compound & system & functional & remark & H − H(separated reactants) at 298 K [kJ mol⁻¹] \\
\hline
reactant complex of the gas-phase ligand exchange Ti(N(CH3)2)4 + AlH3 → TiH(N(CH3)2)3 + AlH2(N(CH3)2) & total electron spin 0 & r²SCAN-D4//ωB97X-D3(BJ) & not checked against measurements & -134.4 \\
the reactant complex of the gas-phase oxidative addition Ru(C6H6) + SiH2Cl2 → RuH(SiHCl2)(C6H6) & triplet & r²SCAN-D4//ωB97X-D3(BJ) (ωB97X-V for some structures) & not checked against measurements & -13.5 \\
intermediate in the gas-phase formation of Al(C2H5)2(CH3) and Al(C2H5)(CH3)2 from Al(C2H5)3 and Al(CH3)3 via ligand exchange & 2S+1 = 1, both reactant-side and product-side bonds present & PBE0-D3(BJ)//ωB97X-D3(BJ) & not checked against measurements & -98.5 \\
the product complex of the gas-phase reaction Al(CH3CH(CH3)O)(CH3)2 + Si(OH)(OSiH3)3 → Al(OSi(OSiH3)3)(CH3)2 + CH3CH(CH3)OH & singlet; second reactant: a molecular model of a lone silanol; surface modeled: silica & PBE0-D3(BJ)//ωB97X-D3(BJ) & not checked against measurements & -150.8 \\